* platinum selenide Pt3Se4 (R-3m): r²SCAN+rVV10 colour CIELAB (L*) 81, colour CIELAB (a*) 0.00, colour CIELAB (b*) 0.00, colour CIELAB (C*) 0.00
* strontium zinc arsenide Sr2ZnAs (Amm2): r²SCAN+rVV10 colour CIELAB (L*) 70, colour CIELAB (a*) -4, colour CIELAB (b*) 7, colour CIELAB (C*) 8
* Ag2Ga5Al5 (C2/m): r2SCAN colour CIELAB (L*) 93, colour CIELAB (a*) 0.00, colour CIELAB (b*) 0.00, colour CIELAB (C*) 0.00
* Au4Ga3Sn3 intermetallic (P3m1): r2SCAN colour CIELAB (L*) 90, colour CIELAB (a*) 0.00, colour CIELAB (b*) 0.00, colour CIELAB (C*) 1
* Hf2RhAl3 (R-3m): r2SCAN colour CIELAB (L*) 79, colour CIELAB (a*) 0.00, colour CIELAB (b*) 8, colour CIELAB (C*) 8
* Sc4MgC2Te (P-6m2): r2SCAN colour CIELAB (L*) 69, colour CIELAB (a*) -4, colour CIELAB (b*) 4, colour CIELAB (C*) 6
* SrNiBi2 intermetallic (C2/m): r²SCAN+rVV10 colour CIELAB (L*) 79, colour CIELAB (a*) 0.00, colour CIELAB (b*) 22, colour CIELAB (C*) 22
* Mg3Ag4 intermetallic (R-3): r2SCAN colour CIELAB (L*) 85, colour CIELAB (a*) 7, colour CIELAB (b*) -10, colour CIELAB (C*) 12